Computed values

Within PBEsol, TiRu6Si5 in Cmmm is found to have a ΘD (elastic) of 523.1 K.